Computed values

Q: What does DFT-PBEsol give for random substitution of aluminum by zinc in cubic Al3Sc in Pm-3m (5.8 per 100 lattice sites, or 8% of the Al sites)?
A: The typical nearest-neighbour Zn–Zn separation is 3.26 Å, the typical nearest-neighbor distance from Zn to Sc is 2.88 Å, the typical nearest-neighbor distance from Zn to Al is 2.83 Å, the typical nearest-neighbour Sc–Sc separation is 4.05 Å, the typical nearest-neighbor distance from Sc to Al is 2.87 Å and the typical nearest-neighbour Al–Al separation is 2.86 Å.